Calculated properties

CuHf$_6$As$_2$ (P-62m), (10-10) face, 12.7 Å film by r2SCAN → density of states within about 0.2 eV of the Fermi level 0.826 states/eV per atom
Ni3AuZn2 (P4/mmm) by SevenNet-0 (machine-learned potential) (remark: doubtful: it relaxed to a cell whose proportions differ from the given one's by over 8%) → volume 12.7 Å³/atom
ScRhZn4 (F-43m), neutral Sc vacancy, 24-atom cell, from the pure elements by r2SCAN → defect formation energy 4.20 eV
SnAuSb$_2$ (I-42d) by PBEsol+D3(BJ) (remark: doubtful: it includes the strain energy of another functional's geometry) → energy of formation 0.14 eV/atom
L12 Ru$_3$Nb, aluminum substituting for niobium, 25% Al by HSE06 → density of states within about 0.4 eV of the Fermi level 0.815 states/eV per atom
Pt$_2$FeTi, (100) film, about 8 Å thick ({110} on the underlying tetragonal axes), with Mn for the outermost Fe by r2SCAN (remark: doubtful) → density of states within about 0.2 eV of the Fermi level 0.595 states/eV per atom, spin polarisation near the Fermi level -28.67 %, largest spin moment on one atom 4.226 μB
Ti$_2$HfGeO$_8$ (Pm) by HSE06 → lattice constant a 6.008 Å, lattice constant b 3.793 Å, lattice constant c 8.959 Å
AlFeCu$_2$O$_4$ (P-3m1), (10-10) face, 9.8 Å film by r2SCAN → surface energy 0.87 J/m2
β′-Mg$_9$Si$_5$, gold substituting for silicon (site 3 of 3), 1 in 10 by LDA → density of states within about 0.4 eV of the Fermi level 0.251 states/eV per atom
WCoGdNaO$_6$ (P2$_1$), copper substituting for cobalt, 1 in 4 by PBEsol → lattice constant a 5.351 Å, lattice constant b 5.493 Å, lattice constant c 7.728 Å, mean distance from the doped site to its 6 nearest neighbours 2.096 Å, change in volume per atom 0.446 %
NiCu3Al2 (P3m1), Si substituting for Al (site 3 of 4), 25% Si by LDA → density of states within about 0.4 eV of the Fermi level 0.527 states/eV per atom, net spin moment of the cell 0.001 μB, largest spin moment on one atom 0.001 μB
W (Pm-3n), Ta substituting for W (12-fold site), 1 in 32 by PBEsol → density of states within about 0.4 eV of the Fermi level 0.434 states/eV per atom
Al$_3$AgTa$_2$ (P6$_3$/mmc), (10-10) face, 13.4 Å film by r2SCAN → surface energy 2.17 J/m2
Ag$_2$Sc$_2$C (R-3m) by MVS → density of states within about 0.2 eV of the Fermi level 0.434 states/eV per atom
MoTa$_2$ZrC$_3$ (Cm) by r2SCAN → lattice constant a 5.425 Å, lattice constant b 3.133 Å, lattice constant c 10.46 Å, density 11.10 g/cm³, mean distance to the nearest neighbour 2.199 Å, mean distance from Zr to its 6 nearest neighbours 2.307 Å
RhAs$_2$ (P2$_1$/c), (001) face, 5.6 Å film by MACE-MPA-0 (machine-learned potential) → surface energy 0.89 J/m2
InCuCa (P-62m), (10-10) face, 12.7 Å film by r2SCAN → density of states within about 0.2 eV of the Fermi level 0.555 states/eV per atom
Ag$_3$Au (Cmcm), (001) face, 4.7 Å film by r2SCAN → work function 4.76 eV
ZnTi$_8$Sb$_2$ (C2/m), (001) face, 12.7 Å film by r2SCAN+rVV10 → work function 3.79 eV
PdEuP (P6$_3$/mmc), (11-20) face, 6.2 Å film by HSE06 (remark: doubtful: the cells may be in different spin or electronic states, so their differences needn't come from the stated change) → net moment 2.16 μB/atom
VZrSe$_4$ (P2$_1$), neutral zirconium self-interstitial, 24-atom cell, from the pure elements by HSE06 (remark: doubtful: it includes the strain energy of another functional's geometry) → defect formation energy -2.73 eV
AgCl (P4$_2$/mnm), (110) face, 22.5 Å film by HSE06 (remark: doubtful: the cells may differ in a second way, such as a distortion that only some of them made, so their differences needn't come from the stated change) → computed smallest direct gap 2.438 eV; vs experiment: bulk AgCl (phase not stated): smallest direct gap 5.46 eV (4.2 K, exciton peak plus binding energy, optical absorption)
KAuC2 (P4/mmm), Cd substituting for Au, 1 in 8 by AM05 (remark: doubtful: it includes the strain energy of another functional's geometry) → substitution energy 1.52 eV
AgYMg$_2$ (F-43m) by rev-vdW-DF2 (remark: doubtful: it includes the strain energy of another functional's geometry) → energy of formation -0.20 eV/atom